DFT results

bare Rh(111), surface Rh atom (bonded to 9 Rh, and to S of the adsorbate; 0.1 Å above the adsorbate-free surface's top heavy atom) beside intact adsorbed COS, coverage 1.01 per nm² / r2SCAN+rVV10 (remark: at best metastable, as a reacted form is lower) / shortest bond length Rh-Rh 2.70 Å / longest bond length Rh-Rh 2.74 Å / bond length Rh-S (to the adsorbate) 2.31 Å